Calculated properties

Task: estimate the r2SCAN+rVV10 result for AlMe2(OiPr) adsorbed on fluorinated monoclinic HfO2(001), with 7.6 bridging F per nm² (coverage 0.95 per nm², intact) (remark: one of several forms of this termination; the surface is metastable, as it has a lower form).
Answer: d$_{min}$(O_ads-Hf_surf) 2.11 Å, d$_{min}$(Al_ads-O_surf) 1.87 Å, largest change in Al–O bond distance upon adsorption 0.165 Å, largest change in C–O bond distance upon adsorption 0.044 Å and largest change in Al–C bond distance upon adsorption 0.017 Å